DFT results

Formula & Space group & System & Method & Remark & Result \\
\hline
initially bare Si(100), with buckled dimers (p(2×2)), after adding 13.5 F per nm² & - & one impact of a neutral 5 eV Cl atom, incident along the normal, aimed at a point 0.1 Å from the highest Si atom, on a line that passes 1.30 Å from F 0.8 Å above the top and 1.50 Å from F 0.6 Å above the top, slab at 0 K & r2SCAN molecular dynamics & one trajectory, not a mean & maximum depth d_max of Cl below the topmost host atom (negative above it) -1.39 angstrom; distance of closest approach between the projectile and any F atom 2.09 angstrom; distance of closest approach between the projectile and any Si atom 1.74 angstrom; largest kinetic energy acquired by a recoiling Si atom of the target 1.47 eV; largest kinetic energy acquired by a recoiling F atom of the target 1.66 eV \\
β-Si3N4 & P63/m & P on Si's site next to interstitial O, charge 0, Cs symmetry & r²SCAN & - & length of the defect's O-P bond 1.485 angstrom; total spin magnetic moment 1 Bohr magnetons \\
clean Co(0001) surface & - & surface Co atom (bonded to 9 Co, and to 2 C of the adsorbate; 0.1 Å above the adsorbate-free surface's top heavy atom; one of 2 alike) beside intact adsorbed Pt(MeCp)Me3, surface concentration Γ = 1.19 nm⁻² & PBEsol ΔSCF on r2SCAN+rVV10 geometries & its lab check passed, but had no case like this; at best metastable, as a reacted form is lower; about the mean of a spin-split line & Co 2p3/2 BE shift from the substrate signal -0.16 eV \\
amorphous 3:2:1 indium-gallium-zinc oxide & - & O atom (of a hydroxyl; neighbours Ga at 2.04 Å (which has 5 O), In at 2.19 Å (6 O), In at 2.27 Å (4 O); H at 0.983 Å; 0.98 Å from the defect) at interstitial H (charge -1; as a hydroxyl; nearest metals Ga at 2.5 Å, Ga at 2.6 Å, Ga at 2.6 Å, In at 2.8 Å and In at 2.8 Å) & LAK ΔSCF on r2SCAN geometries & a learned potential made the glass; it may ionize in a larger cell; metals trap two of the electrons, and in HSE06 such forms are almost never as stable as charge +1; includes a lasting rearrangement of the glass; without the cell's charged background, about 0.2 eV higher per unit of positive charge & O 1s core-level binding energy shift relative to the O average in the defect-free film 1.85 eV \\